First-principles data

Compound	Symmetry	System	Theory	Remark	Result
zinc-blende GaAs	F-43m	interstitial Pt, charge 0, atom: As with 4 Ga at 2.43 to 2.63 Å and 1 Pt at 2.51 Å, 2.5 Å from the defect	r²SCAN ΔSCF	such values missed their lab check; one k-point can split like atoms by about 0.3 eV	core-level As 3d binding-energy shift (relative to the perfect crystal) -0.14 eV; initial-state part of the As 3d shift (relative to the perfect crystal) -0.02 eV; final-state (screening) part of the As 3d shift (relative to the perfect crystal) -0.12 eV
diamond (C)	-	Be_C-As_C associate, charge +1, atom: As with 6 C at 1.84 to 2.30 Å and 1 Be at 1.97 Å, part of the defect	HSE06 ΔSCF on r²SCAN geometries	such values missed their lab check; one k-point can split like atoms by about 0.3 eV	core-level As 3d binding-energy shift (relative to As on C's site at charge +1) -0.06 eV
Al₂O₃ on In₀.₅Ga₀.₅As(001) with As termination	-	As atom (bonded to 1 H at 1.51 Å, 1 Al at 2.45 Å, 1 Ga at 2.53 Å and 1 In at 2.66 Å; bonded to the added H; 1.4 Å into the In0.5Ga0.5As from the interface) at a regular As-As bond with added 2 H (charge +2; 1.1 Å into the In0.5Ga0.5As from the interface) in a stack	HSE06 ΔSCF	atoms' shifts narrowly missed their lab check; one small model of the interface; the alloy is an ordered stand-in; atoms move off their sites	core-level As 3d binding-energy shift (relative to the mean line inside the In0.5Ga0.5As without the defect) 0.89 eV
Al₀.₂₅Ga₀.₇₅As grown pseudomorphically on GaAs(001)	-	As atom (bonded to 3 Ga at 2.43 to 2.44 Å and 1 Al at 2.44 Å; 2.8 Å from the defect's centre; 5.0 Å into the Al0.25Ga0.75As from the interface) at interstitial H (charge -1; 4.8 Å into the Al0.25Ga0.75As from the interface) in a stack	r²SCAN ΔSCF on HSE06 geometries	atoms' shifts narrowly missed their lab check; one small model of the interface; the alloy is an ordered stand-in; includes this model's interface dipole	core-level As 3d binding-energy shift (relative to the mean line inside the GaAs without the defect) -0.48 eV
c-BAs	-	Si_B-As_B associate, charge -1, atom: As with 3 B at 2.04 to 2.06 Å and 1 As at 2.72 Å, bonded to the defect's own As	r²SCAN ΔSCF	such values missed their lab check; one k-point can split like atoms by about 0.3 eV	core-level As 3d binding-energy shift (relative to the perfect crystal) -1.45 eV; initial-state part of the As 3d shift (relative to the perfect crystal) -1.21 eV; final-state (screening) part of the As 3d shift (relative to the perfect crystal) -0.24 eV
CuAu-I ordered In₀.₅Ga₀.₅As	-	V_As-Zn_Ga associate, In and Ga in alternate (001) planes (the real alloy is mostly random), charge +2, atom: As with 1 Zn at 2.40 Å, 1 Ga at 2.45 Å and 2 In at 2.61 to 2.64 Å, 2.4 Å from the defect	PBEsol ΔSCF on r²SCAN geometries	such values missed their lab check; one k-point can split like atoms by about 0.3 eV	core-level As 3d binding-energy shift (relative to the perfect crystal) 0.21 eV
4H-SiC	P63mc	As on Si's site next to F on C's site, 4H polytype, charge +2, on the C site with 4 Si at 1.89 Å and the Si site with 4 C at 1.89 to 1.90 Å, atom: As with 3 C at 1.95 to 1.98 Å, part of the defect	r²SCAN ΔSCF	such values missed their lab check	core-level As 3d binding-energy shift (relative to As on Si's site at charge +1) -1.16 eV; initial-state part of the As 3d shift (relative to As on Si's site at charge +1) -1.14 eV; final-state (screening) part of the As 3d shift (relative to As on Si's site at charge +1) -0.02 eV